According to ωB97M-V//ωB97X-D3(BJ), gaseous IrMe(CO)3 (name: tricarbonyl(methyl)iridium) has a ground-state multiplicity of 1.

According to ωB97M-V//PBE0-D3(BJ), gaseous BiMe2 has a spin multiplicity of the ground state of 2.

At the ωB97M-V//ωB97X-D3(BJ) level, gaseous InH(OiPr)⁺ (cation of: hydrido(isopropoxo)indium) shows a ground-state multiplicity of 1.

At the ωB97M-V//ωB97X-D3(BJ) level, gaseous Mo(NtBu)(NH2)⁺ (cation of: amido(tert-butylimido)molybdenum) shows a ground-state multiplicity of 3.

According to ωB97M-V//ωB97X-D3(BJ), gaseous AuCl2⁺ (cation of: gold dichloride) (remark: a ground state's spin is unsure) has a ground-state multiplicity of 3.

At the ωB97M-V//PBE0-D3(BJ) level, gaseous Cr(iPr-fmd)3 (iPr-fmd: N,N'-diisopropylformamidinato) shows a spin multiplicity of the ground state of 4.

At the ωB97M-V//ωB97X-D3(BJ) level, gaseous GeMeI (name: iodo(methyl)germanium) shows a ground-state multiplicity of 1.

At the ωB97M-V//ωB97X-D3(BJ) level, gaseous Ni(N2) (name: (dinitrogen)nickel) shows a ground-state multiplicity of 1.

According to ωB97M-V//PBE0-D3(BJ), gaseous RhHI2 (remark: a ground state's spin is unsure) has a spin multiplicity of the ground state of 1.

At the ωB97M-V//ωB97X-D3(BJ) level, gaseous OsBr2 (name: osmium dibromide) shows a ground-state multiplicity of 5.

According to ωB97M-V//ωB97X-D3(BJ), gaseous FeBr(CO)2⁺ (cation of: bromodicarbonyliron) has a ground-state multiplicity of 5.

According to ωB97M-V//ωB97X-D3(BJ), gaseous Zr(OEt)⁺ (cation of: ethoxozirconium) has a ground-state multiplicity of 3.

At the ωB97M-V//ωB97X-D3(BJ) level, gaseous W(NH2)3 (name: triamidotungsten) shows a ground-state multiplicity of 4.

According to ωB97M-V//ωB97X-D3(BJ), gaseous WF2Cl3⁺ (cation of: trichlorodifluorotungsten) has a ground-state multiplicity of 1.

At the ωB97M-V//ωB97X-D3(BJ) level, gaseous TaCl4⁻ (anion of: tantalum tetrachloride) (remark: a ground state's spin is unsure) shows a ground-state multiplicity of 3.

According to ωB97M-V//ωB97X-D3(BJ), gaseous Ti(NH2)(NMe2)⁻ (anion of: amido(dimethylamido)titanium) has a ground-state multiplicity of 2.

According to ωB97M-V//PBE0-D3(BJ), gaseous Ga(OiPr) has a spin multiplicity of the ground state of 1.

According to ωB97M-V//ωB97X-D3(BJ), gaseous IrBr(CO)2 (name: bromodicarbonyliridium) has a ground-state multiplicity of 1.

At the ωB97M-V//PBE0-D3(BJ) level, gaseous Ir(hfac)3 (hfac: hexafluoroacetylacetonato) shows a spin multiplicity of the ground state of 1.

At the ωB97M-V//ωB97X-D3(BJ) level, gaseous SrCl⁻ (anion of: strontium monochloride) shows a ground-state multiplicity of 1.

According to ωB97M-V//ωB97X-D3(BJ), gaseous CoClBr2⁻ (anion of: dibromochlorocobalt) has a ground-state multiplicity of 4.

At the ωB97M-V//ωB97X-D3(BJ) level, gaseous RuCl (name: ruthenium monochloride) shows a ground-state multiplicity of 4.

According to ωB97M-V//ωB97X-D3(BJ), gaseous Ti(NEtMe) (name: (ethylmethylamido)titanium) (remark: a ground state's spin is unsure) has a ground-state multiplicity of 4.

At the ωB97M-V//PBE0-D3(BJ) level, gaseous Rh(allyl)(C2H4)2 shows a spin multiplicity of the ground state of 1.